formula; case; theory; remark; cross section at the 1st of 2 maxima in the O K-edge NEXAFS spectrum [Mb]; maximum cross-section σ_max of O K-edge absorption peak 2 of 2 [Mb]
amorphous InGaZnO4 of low density (5.53 g/cm³); O atom (neighbours Zn at 2.04 Å (which has 5 O), Zn at 2.06 Å (4 O), In at 2.07 Å (5 O), In at 2.10 Å (5 O)), defect-free, quenched sample 3, 1 eV broadening, energy scale calibrated to ZnO's measured peak; r2SCAN with half a core hole; "not checked against measurements; a learned potential made the glass"; 0.94; 1.02